When an As dangling bond with mixed Al/Ga/In back bonds (one of each) near the As-terminated In0.5Ga0.5As(001)/Al2O3 interface (1.0 Å into the In0.5Ga0.5As from interface 2, the lower As-terminated (001) face of In0.5Ga0.5As against Al2O3, total charge 0, reaction: As-H + HCl → As-Cl + H2) is calculated with HISS (remark: one path at one site in one model; an end point may not be fully relaxed; not checked against measurements), the E_IS − [E(neutral passivated site) + E(HCl, gas)] is 1.53 eV and the energy of the separated products relative to the separated reactants is 0.43 eV.
When a near-interface Ge dangling-bond defect backed by one Ge and two Si at SiO2 on relaxed Si0.5Ge0.5(001) (0.5 Å into the Si0.5Ge0.5 from interface 2, total charge 0, reaction: Ge-H + HCl → Ge-Cl + H2) is calculated with DFT-HSE06 (remark: one path at one site in one model; the start differs between HSE06 and r2SCAN; not checked against measurements), the E_IS − [E(neutral passivated site) + E(HCl, gas)] is 0.49 eV.